First-principles data

Crystal	Symmetry	Case	Method	Result
Hf2SnO6	Pbcn, #60	start: r²SCAN, carriers: holes	G0W0@r²SCAN, with spin-orbit coupling where it matters, averaged at 300 K, over all directions	mean hole mass by G0W0 2.12 mₑ
Hf2CN	R-3m, #166	-	r2SCAN	formation energy -1.58 eV per atom
RaSr2PbTe4	Cmmm, #65	temperature: 600, bands: hse06, doping: 21	Boltzmann transport at a constant relaxation time (r²SCAN's bands fitted to HSE06's, with spin-orbit coupling)	Seebeck coefficient with 10²¹ holes per cm³ at 600 K from the bands alone 146 μV/K; conductivity mass with 10²¹ holes per cm³ at 600 K 1.45 mₑ; complexity factor with 10²¹ holes per cm³ at 600 K 2.9; peak power factor with holes at 600 K for 10 fs 43.3 μW/(cm K²); peak power factor with holes at 600 K for 10 fs along the best axis 45.5 μW/(cm K²); ratio of the best axis's peak power factor with holes at 600 K to the worst axis's at that doping 1.1
KNa5(O2)3	Amm2, #38	-	r2SCAN	bulk modulus 50 GPa
IrV(BO3)2	R-3, #148	-	r²SCAN+U	shear modulus 101 GPa; Young's modulus 263 GPa
Dy2PbN	P63/mmc, #194	-	r2SCAN	density 10.76 g/cm³; energy above competing phases 41 meV/atom; states at Fermi level 0.27 per eV per atom
trigonal hafnium molybdate	P-31c, #163	scheme: MBD-FI, parts: layers	HSE06+TS (on r²SCAN+rVV10's structures)	exfoliation energy in HSE06+TS 39.6 meV/Å²
ScSbTe	P4/nmm, #129	spin-orbit: if heavy	the bands' velocities (r²SCAN, with PBEsol's spin-orbit correction)	plasma energy in r2SCAN, with any correction for spin-orbit coupling 3.73 eV
HfNbC2	I41/amd, #141	-	r2SCAN	formation energy -0.87 eV per atom
BiMnCrO5	Pbam	-	r²SCAN+U	density 7.08 g/cm³; energy above competing phases 37 meV/atom; states at Fermi level 0.27 per eV per atom
cadmium diarsenide (CdAs2)	I4122, #98	-	r²SCAN+rVV10	bulk modulus 48 GPa
WRe6Ru	P-6m2	-	r2SCAN	formation energy 0.05 eV per atom
Sr2AlOsF12	P-1	-	the spin-polarised Bethe-Salpeter equation (on G0W0's levels from HSE06)	energy of the lowest d-d exciton by the Bethe-Salpeter equation 4.18 eV
LiBiS2	Fd-3m, #227	-	r2SCAN	volume 21.6 Å³ per atom
LiAgBeSiTe4	I-4	-	r²SCAN+rVV10	density 5.05 g/cm³; energy above competing phases 7 meV/atom; cohesive energy 3.32 eV/atom
In2SbTe	P4/mmm, #123	spin-orbit: if heavy	Ziman's formula (on r²SCAN's electron-phonon coupling, with PBEsol's spin-orbit correction)	rise of the phonon-limited resistivity with temperature at 300 K in r2SCAN, with any correction for spin-orbit coupling 0.342 % per K